DFT results

crystal; system; theory; remark; ²H quadrupole coupling C_Q (eQV_zz/h) [MHz]; EFG tensor asymmetry
amorphous 2:1:3 indium-gallium-zinc oxide; "H atom (of a hydroxyl; nearest O at 0.984 and 1.91 Å; its O has Zn at 2.10 Å (which has 4 O), In at 2.24 Å (6 O), In at 2.30 Å (6 O)) at interstitial H (charge +1; as a hydroxyl; nearest metals Zn at 2.4 Å, Zn at 2.4 Å, In at 2.5 Å, In at 2.6 Å and In at 2.7 Å)"; LAK on r2SCAN geometries; "such values missed their lab check, which had only other elements; a learned potential made the glass"; 0.238; 0.08